## α-Ga4GeO8 (C2/m)
r²SCAN results
density: 5.65 g/cm³
energy above competing phases: 1 meV/atom
cohesive energy: 4.94 eV/atom

## Sr2CeO4 (Pbam)
r²SCAN results
formation energy: -3.33 eV/atom

## orthorhombic CaTa₂O₄ (#57)
HSEsol results
volume: 12.2 Å³/atom

## Zr23Sn8RuO64 (P-42m)
r²SCAN results
formation energy: -3.13 eV/atom

## cubic Ru₂ZnSi (#225)
r²SCAN results
formation energy: -0.37 eV/atom

## hexagonal W₄Co₁₅ (#176)
r²SCAN results
formation energy: 0.12 eV/atom

## trigonal Nb₂AgC (#164)
r²SCAN results
density: 8.35 g/cm³
cohesive energy: 6.17 eV/atom
states at Fermi level: 0.541 per eV per atom

## cubic CoAl₃O₆ (#206)
HSE06 results
formation energy: -2.65 eV/atom

## rhombohedral HfTa₂B₂C₂ (#166)
r²SCAN results
shear modulus: 228 GPa
Young's modulus: 548 GPa

## (1 1 0)-oriented monoclinic RbBa₇Sc₄Nb₄O₂₄ surface (#8)
r²SCAN results
surface energy: 0.99 J/m2

## osbornite (TiN), (1 0 0) slab
PBEsol results
work function: 2.94 eV
measured: TiN (Fm-3m): work function 3.75 eV

## orthorhombic CsAgSiTe₃ (#63)
r²SCAN+rVV10 results
calculated least direct gap: 1.38 eV

## tetragonal Fe₈AuAl (#123)
r²SCAN results
bulk modulus: 163 GPa

## triclinic SrLaZnSbO₆ (#2)
r²SCAN results
volume: 12.8 Å³/atom

## monoclinic La₂UO₆ (#9)
r²SCAN results
formation energy: -3.64 eV/atom

## triclinic Mg₁₇Ni₁₈RhO₃₆ (#2)
r²SCAN+U results
magnetic moment: 0.00 μB/atom

## orthorhombic MgSb₂S₄ (#62), substitutional Sn on the Sb site
r²SCAN results
room-temperature width of the acceptor's emission band: 0.39 eV

## LiAl2Te4 (P-3m1), (0001) surface
r²SCAN+rVV10 results
surface energy: 0.12 J/m2

## hexagonal Zn₃BeTe₄ (#186), interstitial H
r²SCAN+rVV10, against HSE06's band edges results
defect's donor level, below the conduction-band bottom: 1.87 eV
defect's acceptor level, above the valence-band top: 0.76 eV
defect's deepest level, from the nearer band edge: 0.76 eV
formation energy of interstitial H⁺ at the valence-band top: 1.43 eV

## (0001)-oriented hexagonal Y₄Ni₁₇Ru₃ surface (#189)
r²SCAN results
surface energy: 2.25 J/m2

## tetragonal Rb₂Ba₃Mo₃Re₂O₂₀ (#88)
r²SCAN results
elongation of the equilibrium shape: 1
flatness of the equilibrium shape: 2.37
share of the equilibrium shape on its main form of face: 48 %
mean surface energy of the equilibrium shape: 0.30 J/m²
formation energy of a 5 nm particle: -2.419 eV per atom
sphericity of the equilibrium shape: 0.82

## tetragonal Pd₈AuAl (#83)
r²SCAN results
calculated band gap: 0.00 eV

## triclinic CsRbTeCl₂F₄ (#2)
r²SCAN results
bulk modulus: 10 GPa

## TlSr7Ag8SiO4(AsO4)7 (Cm)
r²SCANh results
volume: 14.5 Å³/atom